Computed values

## a-Zr2Al2O7, reaction Al-O + H2 → Al-H + H-O of one molecule with one Al-O bond, at one 1.81 Å bond picked for a low product, with the attacked Al bonded to 5 O, and the leaving O to 2 Al and 1 Zr at angles of 104° and 136° to the bond, in the product
r2SCAN+rVV10 results
remark: a learned potential made the glass; other bonds change too; the attacked bond doesn't fully break
net atomic charge on the attacked Al (Bader): 2.48 e
net Bader charge on the departing O: -1.51 e
Bader charge on the attacking H atom of the molecule: -0.69 e
Bader charge on the transferred H atom: 0.66 e